Simulation summary

We ran PBE on WMo3 in #123 and found that its near-Fermi-level density of states (DOS, window half-width ≈ 0.2 eV) is 0.550 states/eV per atom and its average Fermi velocity is 4.980 10⁵ m/s.
We ran PBE on hcp copper and found that its Debye temperature from elastic wave velocities is 346.7 K. Measurements on Cu (fcc, Fm-3m) find a Debye temperature of 310 K (298 K).